Computed values

Q: What does r²SCAN+rVV10 give for the reaction Sn-O-H* + ZnEt2 → Sn-O-ZnEt* + C2H6 (next cycle's ligand exchange; following O-H* + SnCl4 → O-SnCl3* + HCl and then O-SnCl3* + H2O → O-SnCl2(OH)* + HCl and then O-SnCl2(OH)* + H2O → O-SnCl(OH)2* + HCl and then O-SnCl(OH)2* + H2O → O-Sn(OH)3* + HCl; the grafted Sn is bonded to one O and one OH of the surface) on α-cristobalite SiO$_{2}$(101) with a single-silanol density of 4.9 nm⁻² (1.63 nm² cell) (remark: the starting surface has a lower form)?
A: The top of the slab's occupied states referenced to vacuum after the step once any gaseous product has left is -6.42 eV, the vacuum-referenced LUMO level of the slab after the step and desorption of any gaseous product is -2.73 eV and the post-step minus pre-step surface dipole moment per cell (outward positive, any released gas excluded) is 0.15 e Å.